ruthenium monosilicide (RuSi) in Pm-3m (in uniaxial strain normal to (111), lateral lattice held) was studied in r²SCAN (remark: past the first instability in r2SCAN), where its normal stress σ along the in-plane [1-10] direction at the highest point of the stress-strain curve (σ > 0 in tension) equals 32.8 GPa, its normal stress σ acting in the plane at 90° to [1-10], at the highest point of the stress-strain curve (σ > 0 in tension) equals 32.8 GPa, its smallest ruthenium–silicon separation at maximum stress between atoms that were neighbours at zero strain equals 2.71 angstrom, its largest separation of initially neighbouring ruthenium and silicon atoms at the highest stress reached equals 3.89 angstrom, its d_min(Ru–Ru) at peak stress (neighbor pairs of the unstrained lattice) equals 3.52 angstrom and its max. Ru-Ru interatomic distance at max. stress (zero-strain neighbor list) equals 3.52 angstrom.